{"formula": "trigonal CaIn7N2", "sg": "P-3m1", "xc": "r²SCAN+rVV10", "cell volume per atom [A^3/atom]": 21.3}
{"formula": "LaBi3S6", "sg": "P21/m", "xc": "r²SCAN+rVV10", "formation energy per atom [eV/atom]": -0.96}
{"formula": "MgNH", "sg": "P4/nmm", "xc": "DFT-r2SCAN", "electron effective mass for density of states calculations [mₑ]": 0.32, "m*e along the lightest axis [mₑ]": 0.29, "m*e along the heaviest axis [mₑ]": 0.43, "splitting between the lowest and next conduction bands at the conduction band minimum [eV]": 1.79, "hole DOS mass [mₑ]": 4.00, "effective hole mass mh* along the direction of smallest mass [mₑ]": 1.53}
{"formula": "trigonal TcRh3", "sg": "P-3m1", "xc": "phonons alone in PBEsol, at 300 K", "300 K mean free path of conduction electrons [nm]": 5.5}
{"formula": "NaTlTeO3", "sg": "P31", "xc": "r²SCAN+rVV10", "net spin moment [Bohr magnetons per atom]": 0.00}
{"formula": "orthorhombic Ca3AlSb3", "sg": "Pnma", "xc": "DFT-r2SCAN", "cell volume per atom [A^3/atom]": 29.7}
{"formula": "hexagonal Sc6CoTe2", "sg": "P-62m", "xc": "r²SCAN+rVV10, from the Fermi surface", "mean plasma energy ħω_p [eV]": 2.18}
{"formula": "CaWO4", "sg": "I41/a", "xc": "DFT-HSE06", "theoretical band gap Eg [eV]": 5.83}